Relaxed structures from a DFT study of one H2O molecule in amorphous GeSe2

They can include metastable forms, forms that only their symmetry keeps from distorting, and reference structures, such as a clean host or a free molecule. Many lattices were held, and may come from another functional. Learned potentials proposed many of the starting structures, and made any amorphous part.

A cell of the film with one added H2O (34 Ge, 2 H, 1 O and 68 Se atoms), relaxed in r2SCAN+rVV10:
105
Lattice="14.2692 0.4928 0.2556 0.4714 14.204 0.0246 0.2429 0.0458 15.202" pbc="T T T"
O 1.666 7.972 0.224
H 2.227 7.197 0.397
Se 10.556 5.399 0.496
Se 6.537 5.956 0.484
Ge 5.118 4.058 0.563
Se 2.864 4.785 0.679
Se 2.077 11.219 0.697
Se 5.916 11.056 0.79
Se 9.543 11.544 0.843
Ge 3.483 13.356 0.799
Se 1.192 0.682 1.321
Se 12.214 9.043 1.717
Ge 10.651 13.453 1.743
Ge 7.959 2.459 2.039
Se 8.656 8.106 2.05
Ge 10.147 9.908 2.429
Se 5.572 2.693 2.483
Se 4.942 7.806 2.647
Se 0.596 6.416 2.816
Se 8.755 14.452 2.84
Ge 4.984 11.162 2.922
Se 12.68 13.259 3.012
Se 4.09 13.311 3.164
Se 8.895 4.17 3.308
Se 3.397 9.423 3.343
Ge 7.004 8.553 3.689
Ge 13.098 8.293 3.786
Ge 6.555 4.911 4.002
Se 6.819 10.788 4.398
Se 3.381 5.1 4.551
Se 10.097 10.789 4.627
Ge 12.294 11.623 4.715
Se 14.132 10.156 4.807
Ge 1.088 5.412 4.918
Se 11.157 1.412 5.099
Se 11.429 7.337 5.197
Se 1.034 13.698 5.4
Se 8.011 7.259 5.46
Se 13.717 4.237 5.63
Se 6.436 3.747 6.187
Se 4.574 8.111 6.379
Se 4.363 11.968 6.449
Se 10.326 3.133 6.49
Ge 4.144 4.127 6.602
Ge 13.164 14.529 6.639
Se 2.56 2.353 6.725
Ge 12.854 6.178 6.721
Se 0.64 6.846 6.759
Se 12.197 12.361 6.97
Ge 2.173 12.521 7.146
Ge 6.785 8.187 7.259
Se 5.543 0.639 7.372
Ge 3.829 9.973 7.628
Se 1.464 10.301 7.634
Se 7.358 10.441 7.831
Se 9.525 13.995 8.135
Ge 3.51 1.094 8.473
Ge 10.315 1.789 8.453
Se 3.927 5.575 8.506
Se 11.563 5.854 8.677
Ge 12.728 9.886 8.737
Se 12.626 1.277 8.767
Ge 7.085 0.546 9.153
Se 0.575 3.696 9.238
Se 2.339 13.717 9.19
Se 7.158 7.233 9.402
Se 10.44 9.723 9.658
Ge 6.652 9.526 9.923
Se 4.285 9.851 9.947
Ge 2.755 4.248 10.064
Se 7.291 2.682 10.196
Se 13.367 11.736 10.304
Se 6.381 12.992 10.251
Ge 13.268 5.733 10.356
Se 3.912 2.202 10.539
Se 9.641 2.837 10.454
Se 14.12 7.992 10.544
Ge 11.297 11.191 11.228
Se 10.032 13.094 11.918
Se 2.957 5.572 12.04
Se 12.213 4.522 12.098
Se 7.536 9.999 12.098
Ge 7.77 12.405 12.069
Se 8.679 5.623 12.436
Se 1.596 9.498 12.397
Se 9.984 7.596 12.761
Ge 13.744 8.896 12.758
Se 0.706 13.409 12.824
Se 4.253 11.546 12.904
Se 0.909 2.889 13.204
Se 11.802 10.09 13.345
Ge 1.946 11.557 13.558
Ge 4.715 13.955 13.567
Ge 3.004 3.842 13.699
Ge 11.732 6.253 13.666
Se 5.173 2.79 13.791
Se 7.145 13.609 13.978
Se 13.82 7.153 14.341
Ge 0.347 0.943 14.48
H 2.056 8.229 14.486
Ge 8.699 4.926 14.711
Se 11.653 14.264 14.832
Se 8.46 2.569 14.858
Ge 4.349 9.841 14.946
Se 12.324 2.078 15.121

A cell of the film with one added H2O (34 Ge, 2 H, 1 O and 68 Se atoms), relaxed in r2SCAN+rVV10:
105
Lattice="14.7423 -0.069 0.022 -0.0664 14.4732 -0.4924 0.0221 -0.4959 14.7514" pbc="T T T"
Se 14.619 9.926 -0.265
Se 4.915 13.544 -0.099
Se 5.602 2.886 0.118
Se 2.632 5.588 0.319
Se 6.293 6.337 0.656
Se 3.681 9.712 0.715
Se 10.588 1.78 0.79
Ge 6.902 12.633 0.79
Se 2.33 1.716 1.045
Se 10.153 5.838 1.198
Ge 1.497 10.392 1.405
Ge 4.63 1.169 1.467
Ge 4.287 6.162 1.925
Se 1.939 12.622 2.145
Ge 10.304 3.686 2.189
Ge 7.987 5.715 2.217
Se 6.351 10.798 2.215
Se 8.356 13.825 2.244
Ge 3.465 8.362 2.662
Se 13.071 11.494 2.665
Se 8.106 3.537 3.129
Se 1.138 8.711 3.06
Se 9.927 10.321 3.255
Ge 14.683 13.058 3.359
Se 13.961 0.777 3.45
Ge 8.086 11.781 3.459
Se 12.23 3.701 3.576
Se 5.219 1.321 3.703
Se 4.693 4.802 3.802
Se 7.932 7.472 3.762
Se 11.836 7.622 4.388
Ge 11.457 11.706 4.38
Ge 3.002 0.556 4.481
Se 4.725 8.891 4.622
Se 10.761 13.977 4.704
Ge 11.848 5.396 5.185
Ge 4.831 6.619 5.353
Ge 14.717 1.078 5.715
Se 1.894 2.481 5.747
Se 7.458 11.929 5.726
Se 0.278 13.288 5.675
Se 3.98 13.759 5.842
Ge 8.45 6.691 5.921
Ge 8.917 13.711 6.222
Se 7.719 1.258 6.347
Se 13.924 5.41 6.327
Se 9.906 4.867 6.44
Ge 11.28 8.686 6.462
Se 12.157 10.892 6.507
Se 2.888 6.147 6.581
Se 8.975 8.769 6.896
Se 6.443 6.026 6.991
Se 13.017 1.683 7.276
Ge 5.639 0.59 7.455
H 2.603 0.013 8.047
Ge 13.734 3.802 8.024
Se 4.673 2.631 8.413
Se 9.874 13.393 8.398
Ge 3.267 7.427 8.528
Se 12.388 8.028 8.47
H 1.899 1.285 8.586
Se 1.094 8.314 8.591
Se 5.011 9.058 8.601
Se 6.11 13.51 8.627
Se 1.272 3.843 8.743
O 2.035 0.342 8.778
Se 2.541 11.925 9.148
Se 8.449 2.418 9.338
Se 8.966 6.145 9.686
Ge 11.338 6.282 9.699
Se 12.185 4.079 9.785
Ge 8.155 0.118 9.878
Se 3.835 5.981 10.335
Ge 3.975 10.418 10.269
Se 8.863 9.904 10.557
Se 0.078 0.048 10.829
Ge 4.392 2.306 10.767
Ge 1.696 5.085 10.764
Ge 0.908 8.633 10.918
Ge 2.091 13.513 10.873
Se 13.995 10.271 11.053
Ge 9.362 7.755 11.412
Se 5.578 11.765 11.392
Ge 7.974 2.597 11.633
Se 11.594 0.897 11.883
Se 5.911 3.782 11.861
Se 0.191 6.536 11.902
Se 11.616 7.222 11.886
Se 4.177 0.263 11.955
Se 2.329 3.013 12.015
Se 2.937 9.165 12.001
Ge 7.222 10.314 12.225
Se 7.963 0.297 12.252
Ge 13.647 0.258 12.897
Se 6.228 8.279 12.893
Se 9.332 3.988 12.961
Ge 14.706 11.325 13.056
Se 2.005 12.59 13.069
Ge 11.055 2.487 13.545
Se 8.323 7.404 13.488
Se 13.021 3.821 13.746
Se 8.459 11.519 13.826
Se 13.053 12.85 13.786
Se 14.295 1.995 14.477
Ge 3.351 2.915 14.456

A cell of the film with one added H2O (34 Ge, 2 H, 1 O and 68 Se atoms), relaxed in r2SCAN+rVV10:
105
Lattice="14.7423 -0.069 0.022 -0.0664 14.4732 -0.4924 0.0221 -0.4959 14.7514" pbc="T T T"
Se 14.581 9.95 -0.247
Se 4.912 13.527 -0.091
Se 5.624 2.873 0.187
Se 2.661 5.564 0.272
Se 10.654 1.835 0.741
Se 6.229 6.365 0.722
Se 3.63 9.644 0.764
Ge 6.88 12.59 0.808
Se 2.339 1.71 1.082
Se 10.114 5.905 1.169
Ge 1.467 10.395 1.432
Ge 4.634 1.141 1.504
Ge 4.215 6.101 1.993
Ge 10.339 3.752 2.132
Ge 7.962 5.734 2.23
Se 6.312 10.766 2.238
Se 1.919 12.638 2.151
Se 8.33 13.798 2.248
Se 13.02 11.56 2.643
Ge 3.355 8.288 2.714
H 0.824 5.443 2.904
Se 8.163 3.543 3.106
Se 1.037 8.729 3.075
Se 9.909 10.324 3.283
Ge 14.648 13.113 3.324
Se 13.929 0.833 3.395
Se 12.286 3.799 3.508
Ge 8.046 11.761 3.473
O 1.518 5.545 3.571
Se 5.224 1.24 3.745
Se 4.808 4.741 3.829
Se 7.936 7.486 3.786
H 1.554 4.689 4.037
Se 11.858 7.672 4.385
Ge 11.426 11.746 4.381
Ge 2.983 0.55 4.513
Se 4.659 8.832 4.639
Se 10.687 14.005 4.701
Ge 11.891 5.446 5.171
Ge 4.847 6.566 5.375
Se 0.216 13.367 5.645
Ge 14.67 1.156 5.66
Se 1.866 2.541 5.701
Se 7.396 11.922 5.73
Ge 8.479 6.703 5.934
Se 3.811 13.777 5.94
Ge 8.845 13.713 6.22
Se 13.968 5.455 6.317
Se 7.615 1.244 6.375
Se 9.954 4.882 6.418
Ge 11.297 8.726 6.462
Se 12.166 10.937 6.497
Se 2.936 6.063 6.642
Se 8.996 8.788 6.907
Se 6.48 6.028 7.014
Se 12.965 1.771 7.205
Ge 5.54 0.542 7.499
Ge 13.744 3.85 8.013
Se 9.828 13.378 8.379
Se 4.513 2.547 8.471
Se 12.42 8.06 8.459
Ge 3.312 7.386 8.555
Se 1.15 8.306 8.578
Se 5.054 9.023 8.616
Se 6.075 13.473 8.662
Se 1.255 3.746 8.781
Se 2.592 11.961 9.167
Se 8.37 2.404 9.311
Se 8.983 6.149 9.648
Ge 11.351 6.319 9.681
Se 12.198 4.121 9.774
Ge 8.123 0.103 9.876
Ge 4.016 10.406 10.262
Se 3.836 5.968 10.393
Se 8.843 9.888 10.577
Ge 1.688 5.059 10.749
Se 0.245 0.042 10.755
Ge 4.418 2.302 10.831
Ge 0.938 8.617 10.902
Se 14.033 10.263 11.023
Ge 2.188 13.469 10.967
Ge 9.341 7.732 11.405
Se 5.596 11.747 11.418
Ge 8.009 2.589 11.628
Se 11.682 0.959 11.779
Se 5.954 3.773 11.912
Se 0.192 6.532 11.882
Se 11.603 7.236 11.882
Se 4.247 0.261 12.046
Se 2.352 2.997 12.039
Se 2.95 9.187 12.001
Se 8.034 0.289 12.254
Ge 7.208 10.267 12.254
Ge 13.726 0.3 12.785
Se 9.417 4.006 12.876
Se 6.186 8.228 12.86
Ge -0.034 11.378 13.012
Se 2.017 12.564 13.14
Ge 11.134 2.514 13.481
Se 8.268 7.319 13.455
Se 13.056 12.889 13.638
Se 13.105 3.844 13.693
Se 8.446 11.453 13.864
Se 14.365 2.002 14.404
Ge 3.377 2.884 14.466

A cell of the film with one added H2O (34 Ge, 2 H, 1 O and 68 Se atoms), relaxed in r2SCAN+rVV10:
105
Lattice="14.7423 -0.069 0.022 -0.0664 14.4732 -0.4924 0.0221 -0.4959 14.7514" pbc="T T T"
Se 14.605 9.902 -0.274
O 11.043 9.409 -0.23
Se 4.901 13.533 -0.079
H 10.359 10.051 0.017
H 11.878 9.785 0.087
Se 5.591 2.882 0.197
Se 2.615 5.565 0.343
Se 10.645 1.811 0.747
Se 6.284 6.348 0.652
Se 3.646 9.683 0.731
Ge 6.865 12.609 0.834
Se 2.311 1.696 1.077
Se 10.168 5.887 1.179
Ge 1.467 10.367 1.435
Ge 4.606 1.146 1.514
Ge 4.284 6.138 1.932
Ge 10.34 3.725 2.143
Ge 8.001 5.725 2.194
Se 1.912 12.6 2.18
Se 6.301 10.784 2.261
Se 8.323 13.81 2.275
Ge 3.439 8.325 2.68
Se 13.026 11.504 2.668
Se 8.143 3.535 3.079
Se 1.106 8.67 3.074
Se 9.887 10.319 3.269
Se 13.927 0.784 3.425
Ge 14.642 13.069 3.355
Se 12.264 3.75 3.538
Ge 8.041 11.771 3.498
Se 5.195 1.257 3.752
Se 4.715 4.764 3.793
Se 7.92 7.461 3.763
Se 11.831 7.649 4.387
Ge 11.41 11.721 4.385
Ge 2.975 0.509 4.536
Se 4.696 8.849 4.641
Se 10.709 13.995 4.694
Ge 11.869 5.42 5.174
Ge 4.84 6.569 5.356
Ge 14.677 1.102 5.693
Se 1.867 2.479 5.721
Se 0.209 13.308 5.673
Se 7.434 11.923 5.767
Ge 8.461 6.678 5.918
Se 3.86 13.724 5.93
Ge 8.876 13.73 6.23
Se 13.944 5.436 6.321
Se 7.626 1.248 6.376
Se 9.931 4.867 6.428
Ge 11.271 8.698 6.469
Se 12.12 10.919 6.509
Se 2.907 6.083 6.595
Se 8.965 8.758 6.901
Se 6.46 5.994 6.991
Se 12.967 1.732 7.226
Ge 5.553 0.526 7.499
Ge 13.735 3.822 8.013
Se 9.871 13.437 8.39
Se 4.492 2.513 8.471
Ge 3.294 7.391 8.522
Se 12.397 8.053 8.467
Se 1.131 8.305 8.562
Se 5.042 9.027 8.586
Se 6.105 13.474 8.67
Se 1.253 3.729 8.768
Se 2.601 11.961 9.171
Se 8.355 2.435 9.316
Se 12.162 4.092 9.75
Se 8.985 6.207 9.745
Ge 11.358 6.311 9.722
Ge 8.138 0.132 9.879
Se 3.847 5.957 10.337
Ge 4.025 10.399 10.254
Se 8.969 9.945 10.645
Ge 1.701 5.054 10.725
Se 0.22 0.004 10.768
Ge 4.405 2.285 10.836
Ge 0.94 8.61 10.888
Se 14.035 10.258 11.014
Ge 2.179 13.455 10.979
Se 5.613 11.739 11.405
Ge 9.443 7.783 11.496
Ge 7.997 2.612 11.635
Se 11.657 0.934 11.798
Se 5.927 3.769 11.919
Se 0.212 6.521 11.872
Se 11.694 7.221 11.905
Se 2.344 3.005 12.04
Se 2.962 9.162 11.982
Se 4.234 0.25 12.058
Ge 7.245 10.28 12.239
Se 8.03 0.311 12.256
Ge 13.705 0.284 12.799
Se 6.252 8.219 12.815
Se 9.402 4.013 12.904
Ge 14.701 11.293 13.032
Se 2.015 12.534 13.148
Ge 11.113 2.503 13.493
Se 8.337 7.423 13.542
Se 13.089 3.828 13.693
Se 13.05 12.863 13.658
Se 8.435 11.486 13.884
Se 14.345 1.987 14.413
Ge 3.343 2.894 14.488

A cell of the film with one added H2O (34 Ge, 2 H, 1 O and 68 Se atoms), relaxed in r2SCAN+rVV10:
105
Lattice="14.7423 -0.069 0.022 -0.0664 14.4732 -0.4924 0.0221 -0.4959 14.7514" pbc="T T T"
Se 14.585 9.945 -0.258
Se 4.94 13.54 -0.12
Se 5.607 2.886 0.202
Se 2.614 5.559 0.367
Se 6.276 6.335 0.677
Se 3.649 9.692 0.725
Se 10.66 1.82 0.763
Ge 6.902 12.597 0.781
Se 2.328 1.685 1.069
Se 10.145 5.872 1.185
Ge 1.472 10.394 1.42
Ge 4.625 1.137 1.504
Ge 4.274 6.148 1.956
Ge 10.34 3.72 2.168
Ge 7.987 5.716 2.22
Se 6.337 10.774 2.209
Se 1.93 12.619 2.183
Se 8.363 13.795 2.216
Se 13.038 11.523 2.65
Ge 3.436 8.346 2.679
Se 8.144 3.528 3.108
Se 1.105 8.703 3.066
Se 9.914 10.314 3.268
Ge 14.652 13.085 3.346
Se 13.934 0.8 3.415
Se 12.276 3.763 3.544
Ge 8.066 11.767 3.456
Se 5.204 1.242 3.744
Se 4.712 4.782 3.821
Se 7.923 7.47 3.768
Se 11.85 7.656 4.382
Ge 11.429 11.735 4.372
Ge 2.969 0.531 4.531
Se 4.701 8.873 4.636
Se 10.698 13.999 4.67
Ge 11.876 5.431 5.179
Ge 4.836 6.599 5.371
Ge 14.673 1.119 5.684
Se 1.856 2.505 5.724
Se 7.408 11.939 5.708
Se 0.204 13.326 5.668
Ge 8.46 6.698 5.924
Se 3.836 13.756 5.941
Ge 8.863 13.729 6.21
Se 13.944 5.46 6.337
Se 7.621 1.255 6.36
Se 9.928 4.873 6.414
Ge 11.286 8.722 6.451
Se 12.143 10.934 6.499
Se 2.9 6.108 6.601
Se 8.98 8.784 6.889
Se 6.459 6.034 7.009
Se 12.955 1.751 7.213
Ge 5.554 0.541 7.493
Ge 13.751 3.824 8.009
Se 9.873 13.389 8.354
Se 4.519 2.543 8.466
Ge 3.271 7.41 8.535
Se 12.392 8.081 8.466
Se 1.11 8.325 8.581
Se 5.017 9.043 8.59
Se 6.108 13.474 8.65
Se 1.266 3.734 8.762
Se 2.573 11.981 9.165
Se 8.391 2.407 9.309
Se 8.993 6.104 9.637
Ge 11.362 6.313 9.677
Se 12.223 4.122 9.787
Ge 8.162 0.099 9.858
Ge 3.988 10.414 10.249
Se 3.823 5.973 10.35
Se 8.721 9.813 10.484
Ge 1.678 5.064 10.73
Se 0.22 0.031 10.797
Ge 4.411 2.306 10.827
H 10.76 11.339 10.825
Ge 0.912 8.636 10.91
O 11.372 12.093 10.865
Se 14.001 10.283 11.025
Ge 2.184 13.479 10.978
Ge 9.316 7.698 11.379
Se 5.577 11.751 11.403
Ge 8.013 2.579 11.624
Se 11.68 0.956 11.838
H 11.401 12.347 11.802
Se 5.955 3.767 11.904
Se 0.187 6.538 11.877
Se 11.583 7.258 11.872
Se 4.248 0.266 12.04
Se 2.355 3.022 12.048
Se 2.949 9.171 11.983
Se 8.051 0.279 12.239
Ge 7.175 10.263 12.236
Ge 13.739 0.342 12.836
Se 9.385 3.994 12.918
Se 6.175 8.226 12.879
Ge -0.032 11.387 13.013
Se 2.045 12.528 13.133
Ge 11.128 2.527 13.516
Se 8.278 7.352 13.457
Se 13.078 3.884 13.735
Se 8.456 11.44 13.817
Se 13.151 12.951 13.776
Se 14.368 2.062 14.44
Ge 3.358 2.896 14.496

A cell of the film with one added H2O (34 Ge, 2 H, 1 O and 68 Se atoms), relaxed in r2SCAN+rVV10:
105
Lattice="14.7423 -0.069 0.022 -0.0664 14.4732 -0.4924 0.0221 -0.4959 14.7514" pbc="T T T"
Se 14.577 9.995 -0.212
Se 4.902 13.576 -0.04
Se 5.601 2.922 0.23
Se 2.631 5.606 0.339
Se 10.634 1.887 0.796
Se 6.218 6.41 0.755
Se 3.631 9.699 0.811
Ge 6.871 12.649 0.867
Se 2.322 1.752 1.136
Se 10.107 5.958 1.218
Ge 1.46 10.443 1.47
Ge 4.62 1.19 1.554
Ge 4.211 6.153 2.035
Ge 10.327 3.806 2.186
Se 1.907 12.685 2.186
Ge 7.951 5.791 2.27
Se 6.301 10.835 2.309
Se 8.326 13.86 2.301
Se 13.016 11.601 2.691
Ge 3.346 8.339 2.756
H 0.898 5.485 2.87
Se 1.025 8.772 3.105
Se 8.148 3.604 3.155
Se 9.898 10.38 3.335
Ge 14.643 13.154 3.371
Se 13.924 0.876 3.451
Ge 8.045 11.827 3.534
Se 12.274 3.847 3.559
O 1.441 5.647 3.655
Se 5.217 1.291 3.791
Se 7.926 7.545 3.824
Se 4.794 4.791 3.87
H 1.491 4.787 4.11
Se 11.854 7.722 4.435
Ge 11.422 11.795 4.429
Ge 2.978 0.591 4.565
Se 4.642 8.878 4.689
Se 10.702 14.062 4.741
Ge 11.882 5.496 5.221
Ge 4.831 6.612 5.42
Ge 14.668 1.194 5.716
Se 0.219 13.403 5.691
Se 1.86 2.581 5.757
Se 7.419 11.992 5.799
Ge 8.466 6.759 5.973
Se 3.827 13.82 5.987
Ge 8.87 13.789 6.273
Se 7.624 1.31 6.421
Se 13.955 5.5 6.374
Se 9.941 4.937 6.464
Ge 11.289 8.776 6.51
Se 12.156 10.988 6.547
Se 2.928 6.101 6.693
Se 8.985 8.84 6.949
Se 6.471 6.074 7.053
Se 12.961 1.807 7.263
Ge 5.55 0.594 7.545
Ge 13.728 3.892 8.066
Se 9.867 13.49 8.433
Se 4.503 2.591 8.514
Se 12.407 8.114 8.512
Ge 3.299 7.431 8.602
Se 1.135 8.348 8.619
Se 5.041 9.069 8.663
Se 6.099 13.531 8.71
Se 1.242 3.796 8.829
Se 2.588 12.009 9.206
Se 8.352 2.485 9.36
Se 8.973 6.215 9.699
Ge 11.342 6.372 9.734
Se 12.175 4.167 9.822
Ge 8.134 0.181 9.922
Ge 4.003 10.452 10.31
Se 3.818 6.018 10.445
Se 8.847 9.952 10.634
Se 0.203 0.063 10.792
Ge 1.67 5.109 10.797
Ge 4.401 2.352 10.875
Ge 0.921 8.666 10.941
Ge 2.164 13.516 11.002
Se 14.023 10.32 11.057
Ge 9.338 7.792 11.458
Se 5.581 11.797 11.464
Ge 7.99 2.659 11.677
Se 11.655 1.01 11.837
Se 0.174 6.583 11.927
Se 11.598 7.29 11.934
Se 5.928 3.828 11.964
Se 2.931 9.234 12.045
Se 4.224 0.308 12.084
Se 2.332 3.044 12.085
Se 8.02 0.36 12.3
Ge 7.204 10.33 12.304
Ge 13.7 0.342 12.83
Se 9.403 4.066 12.93
Se 6.18 8.292 12.91
Ge 14.695 11.358 13.075
Se 2 12.619 13.18
Ge 11.114 2.567 13.539
Se 8.258 7.373 13.503
Se 13.092 3.889 13.745
Se 13.038 12.93 13.688
Se 8.437 11.513 13.921
Se 14.348 2.042 14.449
Ge 3.352 2.927 14.517

A cell of the film with one added H2O (34 Ge, 2 H, 1 O and 68 Se atoms), relaxed in r2SCAN+rVV10:
105
Lattice="14.7423 -0.069 0.022 -0.0664 14.4732 -0.4924 0.0221 -0.4959 14.7514" pbc="T T T"
Se 4.973 13.596 -0.083
Se 5.579 2.96 0.228
Se 2.512 5.572 0.387
Se 10.482 1.839 0.589
Se 6.154 6.471 0.705
Se 3.708 9.708 0.728
Ge 6.886 12.593 0.86
Se 2.33 1.698 1.102
Se 10.012 5.915 1.118
Ge 1.515 10.49 1.253
Ge 4.637 1.193 1.543
Ge 10.2 3.733 2.021
Ge 4.147 6.218 1.978
Se 1.907 12.736 1.978
Ge 7.879 5.766 2.192
Se 6.292 10.8 2.32
Se 8.372 13.777 2.286
Se 13.035 11.556 2.558
Ge 3.313 8.426 2.718
Se 8.036 3.554 3.031
Se 1.017 8.992 3.004
Se 9.935 10.282 3.262
Ge 14.683 13.074 3.278
Se 12.136 3.666 3.388
Se 13.949 0.807 3.508
Ge 8.089 11.738 3.511
Se 5.23 1.293 3.78
Se 4.631 4.804 3.8
Se 7.869 7.51 3.761
Se 11.935 7.543 4.33
Ge 11.483 11.683 4.343
Ge 3.019 0.494 4.561
Se 4.526 8.851 4.74
Se 10.765 13.942 4.724
Ge 11.841 5.294 5.081
Ge 4.823 6.577 5.388
H 14.658 7.677 5.585
O 0.859 7.97 5.608
Se 0.319 13.181 5.599
Ge 14.737 0.995 5.776
Se 1.903 2.407 5.83
Se 7.486 11.878 5.784
Ge 8.493 6.711 5.885
H 1.302 7.152 5.902
Se 3.921 13.676 5.927
Se 13.948 5.023 6.154
Ge 8.924 13.682 6.249
Se 9.899 4.833 6.348
Se 7.661 1.191 6.381
Ge 11.387 8.635 6.396
Se 12.313 10.818 6.409
Se 3.09 5.849 6.818
Se 9.102 8.769 6.867
Se 6.508 6.05 6.979
Se 13.068 1.48 7.416
Ge 5.592 0.479 7.527
Ge 13.711 3.659 8.058
Se 12.619 7.822 8.267
Se 9.912 13.412 8.413
Se 4.485 2.462 8.483
Ge 3.349 7.356 8.634
Se 1.24 8.387 8.581
Se 5.107 8.975 8.679
Se 6.143 13.426 8.7
Se 1.244 3.736 8.811
Se 2.66 11.973 9.149
Se 8.339 2.391 9.282
Se 9.011 6.18 9.531
Ge 11.379 6.303 9.612
Se 12.128 4.064 9.754
Ge 8.169 0.098 9.895
Ge 4.039 10.403 10.281
Se 3.791 5.975 10.511
Se 8.817 9.917 10.569
Se 0.291 0.062 10.704
Ge 1.638 5.052 10.792
Ge 4.434 2.312 10.855
Ge 0.968 8.634 10.898
Se 14.067 10.291 10.905
Ge 2.233 13.493 10.935
Ge 9.325 7.736 11.316
Se 5.591 11.751 11.471
Ge 8.023 2.613 11.6
Se 11.732 0.981 11.683
Se 11.595 7.278 11.79
Se 5.977 3.798 11.913
Se 0.142 6.567 11.866
Se 2.945 9.239 12.043
Se 4.281 0.277 12.063
Se 2.356 3.001 12.082
Se 8.09 0.326 12.272
Ge 7.2 10.258 12.276
Ge 13.745 0.294 12.725
Se 9.528 4.069 12.68
Se 6.157 8.202 12.772
Ge 14.705 11.338 12.921
Se 1.991 12.625 13.111
Se 8.219 7.227 13.331
Ge 11.148 2.524 13.384
Se 13.022 12.873 13.533
Se 13.125 3.818 13.709
Se 8.442 11.387 13.924
Se 14.331 1.94 14.418
Se 14.641 9.473 14.37
Ge 3.322 2.926 14.525
